Crystal & Space group & Functional & Remark & Result \\
\hline
Sr2TbCu2GaO7 & Ima2 & hybrid DFT (HSE06) & 4f levels left out & calculated minimum vertical gap between the valence and conduction bands 3.46 eV \\
CsRb$_{2}$Bi$_{2}$Cl$_{9}$ & P$\bar{3}$m1 & r2SCAN+rVV10 & - & calculated minimum vertical gap between the valence and conduction bands 3.36 eV; calculated fundamental gap including spin–orbit effects 2.26 eV \\